Simulation summary

When an N vacancy near the interface of SiO2 on Si3N4 (model 2) (4.9 Å into the amorphous Si3N4 from interface 2, at a site bonded to 3 Si) is calculated with DFT-HSE06 (remark: one site in one model; a metastable level; the carrier is trapped on other atoms nearby; its rebonding leaves an atom further out short of a bond; this method missed its lab check), the (+3/+2) charge transition level above the VBM of amorphous Si₃N₄ is 1.67 eV, the CTL (+3/+2) depth below the a-Si₃N₄ CBM is 2.78 eV, the (+3/+2) charge transition level above the VBM of amorphous SiO₂ is 4.28 eV and the CTL (+3/+2) depth below the a-SiO₂ CBM is 3.20 eV.